Calculations on As2TeSe2 [C2, No. 5] with HSE06 yield a computed least direct gap of 1.37 eV.